First-principles data

compound  space group  functional  specific surface energy [J m-2]
cubic LuIrPo(110) surface  F-43m  r²SCAN+rVV10  1.2
hexagonal BaAgAs(0001) surface  P6_3/mmc  r2SCAN meta-GGA  0.8